With TM, we obtain for Ag substituting for Hf in rock-salt HfC in Fm-3m (1 in 16) (remark: doubtful: it includes the strain energy of another functional's geometry) a ΔE_sub of 7.30 eV.

With DFT (r2SCAN), we obtain for YPdNiIn in F-43m a N(E) within ~0.2 eV of EF of 0.565 states/eV per atom and a Fermi velocity averaged over the Fermi surface of 5.809 10⁵ m/s.